Calculated properties

compound	symmetry	system	method	result
MgHfTiO5	Amm2	-3.6% uniaxial strain along [001]	GGA-PBEsol	d_max from Hf to its first coordination shell 2.182 Å; average transverse strain 1.143 %
trigonal Te	P3121	-	PBEsol+D3	frequency of the lowest Γ-point optical mode (negative values denote imaginary frequencies) 77.18 cm⁻¹
Ni3In5Al	P3m1	-	PW91	density of states within about 0.2 eV of the Fermi energy 0.427 states/eV per atom
ZrTaCoSi2	I-4m2	-3% biaxial strain in the (001) plane	GGA-PBE	cell volume per atom 15.5 Å³/atom